* InGaZnO₄ in the amorphous phase, In atom (bonded to 5 O; 3.48 Å from the defect) at interstitial H (charge -1; as a hydroxyl; nearest metals Ga at 2.6 Å, Ga at 2.7 Å, In at 2.9 Å, Ga at 3.0 Å and Ga at 3.4 Å): r2SCAN (remark: such values missed their lab check, which had only other elements; a learned potential made the glass; metals trap two of the electrons, and in HSE06 such forms are almost never as stable as charge +1; includes a lasting rearrangement of the glass) ¹¹⁵In quadrupolar coupling constant C_Q -144 MHz, η_Q 0.53
* the reaction CH3CNCH3* → CH3CNCH2* + H* on Ni/Si-terminated NiSi(010) (axes b < a < c): optB88-vdW//rev-vdW-DF2 (remark: not checked against measurements) reaction energy at infinite separation of the adsorbed species 0.23 eV